DFT-HSE06 gives the Mn–Zn complex (Mn_Ga–Zn_Ga) in hexagonal gallium nitride (charge -1, spin 2, about Cs symmetry, nucleus: Ga with 4 N at 1.95 Å, 3.2 Å from the atom with the most spin, mean of 2 alike) (remark: the isotropic part lacks core polarization) a principal ⁶⁹Ga hyperfine value (smallest in size) of 8.04 MHz, a principal ⁶⁹Ga hyperfine value (middle in size) of 8.27 MHz and a principal ⁶⁹Ga hyperfine value (largest in size) of 10.2 MHz.